Compound, Symmetry, Case, Theory, Computed E_gap [eV]
NiCrMo₂N, P4/mmm, on the lattice of Mo2CrPtN, PBEsol+DMFT, 0.00